When an O atom (bonded to 4 Zn; 3.47 Å from the defect) at an O vacancy (charge 0; the missing O was bonded to 1 Ga and 3 Zn; nearest metals Zn at 1.3 Å, Zn at 1.6 Å, Zn at 1.8 Å, Ga at 2.3 Å and Zn at 3.3 Å) in amorphous Ga-Zn oxide (Ga:Zn = 1:5) is calculated with HSE06 on r²SCAN geometries (remark: such values missed their lab check; a learned potential made the glass), the quadrupole coupling C_Q of ¹⁷O is -3.99 MHz.
When an O atom (bonded to 2 In, 1 Ga and 1 Zn; 2.62 Å from the defect) at an O vacancy holding one H (charge -1; as H on metal; the missing O was bonded to 2 In and 1 Zn; nearest metals In at 1.9 Å, In at 2.0 Å, In at 2.6 Å, Ga at 3.2 Å and Ga at 3.3 Å) in melt-quenched amorphous InGaZnO$_{4}$ (quench rate 270 K/ps) is calculated with r2SCAN (remark: such values missed their lab check; a learned potential made the glass; metals trap two of the electrons, and in HSE06 such forms are almost never as stable as charge +1; includes a lasting rearrangement of the glass), the quadrupole coupling C_Q of ¹⁷O is 2.87 MHz and the field-gradient asymmetry η is 0.87.
We ran r2SCAN on an O atom (bonded to 1 Ga and 3 Zn; 3.37 Å from the defect) at an O vacancy (charge 0; the missing O was bonded to 2 In and 2 Zn; nearest metals Zn at 1.6 Å, Zn at 1.7 Å, In at 1.9 Å, In at 2.6 Å and Ga at 3.4 Å) in amorphous In-Ga-Zn oxide (In:Ga:Zn = 2:1:2) (remark: such values missed their lab check; a learned potential made the glass) and found that its quadrupole coupling C_Q of ¹⁷O is -1.97 MHz and its field-gradient asymmetry η is 0.79.
We ran r2SCAN on an O atom (bonded to 1 In and 2 Ga at 1.93 to 2.18 Å) in In-Ga-O in the amorphous phase (In:Ga at. ratio 1:1) (undefected host, quenched structure no. 1) (remark: such values missed their lab check; a learned potential made the glass) and found that its quadrupole coupling C_Q of ¹⁷O is 4.86 MHz and its field-gradient asymmetry η is 0.45.